First-principles data

When copper manganite (space group Imma) is calculated with r2SCAN+U, the formation energy per atom is -1.65 eV/atom.
We ran DFT-r2SCAN on LuScFe8B2 (space group P6/mmm) and found that its theoretical density is 7.59 g/cm^3, its E_hull (compound itself excluded from the hull) is 79 meV/atom, its cohesive energy is 5.01 eV/atom and its density of states at the Fermi level is 0.37 per eV per atom.
When IrMoO5 (space group Cmc21) is calculated with r2SCAN+rVV10, the theoretical density is 7.65 g/cm^3, the E_hull (compound itself excluded from the hull) is 132 meV/atom, the cohesive energy is 5.46 eV/atom and the density of states at the Fermi level is 0.21 per eV per atom.
We ran DFT-r2SCAN on MgBeWMoN4 (space group R3m) and found that its formation energy per atom is -0.94 eV/atom.
We ran DFT-r2SCAN on hexagonal cesium magnesium chloride (space group P6_3/mmc) and found that its formation energy per atom is -2.28 eV/atom.
We ran r2SCAN+rVV10 on Al2SeF4 (space group P2/m) and found that its magnetic moment is 0.00 Bohr magnetons per atom.
We ran DFT-r2SCAN on sodium beryllate (space group P2_1/c) and found that its formation energy per atom is -2.08 eV/atom.
We ran r2SCAN+rVV10 on Cs8AuTl3In8 (space group R-3c) and found that its incompressibility is 13 GPa.
When Li4Ni3Sn3Nb2O16 (space group Cm) is calculated with r2SCAN+DMFT at 600 K, paramagnetic, the maximum root-mean-square z component of the instantaneous local moment in DMFT is 1.91 μB, the maximum single-axis long-lived local moment of the paramagnetic phase from DMFT is 1.87 μB and the PM-phase electronic gap within DMFT is 3.0 eV.
We ran vdW-DF3-opt2 on MgAl2SbAsSe4 (space group R-3m) and found that its magnetic moment is 0.00 Bohr magnetons per atom.
When CuGaAl2O5 (space group C2/m) is calculated with DFT-r2SCAN, the formation energy per atom is -2.47 eV/atom.
We ran r2SCAN+U on Th2Mo2O7 (space group Fd-3m) and found that its resultant moment per magnetic site with spin orientations relaxed is 0.00 μB.
We ran DFT-r2SCAN on RaSnWO6 (space group P2_1/m) and found that its formation energy per atom is -2.41 eV/atom.
We ran r2SCAN+rVV10 on SrCaThTe4 (space group P2/m) and found that its volume per atom is 38.6 Å³/atom.
We ran DFT-r2SCAN on antiperovskite MgCo3C (100) and found that its surface energy γ is 2.07 J/m2.
When Sr3SnOS4 (space group R3c) is calculated with DFT-r2SCAN, the magnetic moment is 0.00 Bohr magnetons per atom.